Computed values

We ran B3LYP-D4/C-PCM with no outer waters on aqueous [Fe(C4H5O6)(H2O)4]²⁺ (octahedral, sextet, ligand bound by 1 alcohol OH and 1 carboxyl O, protonated at alcohol O, carboxyl O and coordinated alcohol O; ligand, in any protonation state: L-tartrate) and found that its Fe-O(carboxy) bond length is 1.922 Å, its bond length from Fe to the ligand's alcohol OH is 2.112 Å, its d$_{min}$(Fe–OH2) is 2.035 Å and its longest Fe–water bond distance is 2.068 Å. When aqueous [Fe(C2F3O2)(H2O)5]²⁺ (octahedral, sextet, ligand bound by 1 carboxyl O; ligand, in any protonation state: trifluoroacetate) is calculated with B3LYP-D4/C-PCM with no outer waters, the Fe-O(carboxy) bond length is 1.953 Å, the d$_{min}$(Fe–OH2) is 2.037 Å and the longest Fe–water bond distance is 2.067 Å.